Computed values

amorphous SiO2 with a surface fluorine density of 4.1 nm⁻², C atom (in CH3AlCl; bonded to 3 H and Al) of reacted AlMe2Cl (split into CH3AlCl (on O) and CH3 (on Si)), adsorbed at a surface density of 0.69 × 10¹⁴ per cm² by r²SCAN ΔSCF on r²SCAN+rVV10 geometries (remark: its lab check passed, but had no case like this; one small patch, and a learned potential made the glass; the surface is metastable, as it has a lower form; other products may be lower) => C 1s binding energy (referenced to the vacuum level of the adsorbate-free surface, calibrated to one measured line) 289.37 eV